fluorinated m-HfO₂(001) with a bridging-F coverage of 7.6 nm⁻², subsequently modified by exchanging O for 2 F at 0.9 nm⁻², recoil ejection of HfF3 from the surface, outward-normal kick to the whole HfF₃ group incl. shared ligands, 4 Hf-O and 3 F-Hf bonds to the surface, Hf 2.30 Å below the highest atom, 1.06 nm² cell, 0 K
functional: r2SCAN molecular dynamics
remark: not checked against measurements; may be off, as the trajectory didn't conserve energy well; a weaker kick sends it skimming sideways, and might free it in the end; the threshold for a recoil of one of its atoms alone could be quite different
threshold recoil energy at which the Hf leaves as HfF₃O: 23.9 eV

Br-modified Al(110) (4.4 Br nm⁻² added to the bare surface), recoil ejection of AlBr from the surface, kick along the outward normal to the group AlBr as a whole with ligands that it shared with its neighbours, which has 7 Al-Al and 1 Br-Al bonds to the surface and whose Al lies 2.40 Å below the highest atom, 0.90 nm² cell at 0 K
functional: r2SCAN molecular dynamics
remark: this method missed its lab check on differences between elements' cohesive energies; the threshold for a recoil of one of its atoms alone could be quite different
recoil ejection threshold: 2.82 eV
ratio of threshold recoil energy to frozen-atom removal energy: 1.06

S-modified Mo(110) (3.6 S nm⁻² added to the bare surface), recoil ejection of Mo from the surface, outward normal kick, Mo site with 10 Mo-Mo and 1 Mo-S bonds to the surface, 1.68 Å down from the uppermost atom, 0.84 nm² surface cell at 0 K
functional: r2SCAN molecular dynamics
remark: this method missed its lab check on differences between elements' cohesive energies; it probably has to squeeze past another atom
recoil ejection threshold: 7.69 eV
ratio of threshold recoil energy to frozen-atom removal energy: 1.03